Within r²SCAN, a (001)-oriented surface of α-PbO2-type magnesium difluoride (outermost layer F, subsurface Mg) is found to have a position of filled surface states above the valence band edge of 0.91 eV, a lowest empty surface level below the bottom of the conduction band of 0.31 eV and a direction-averaged surface stress (tensile positive) of 0.7 N/m.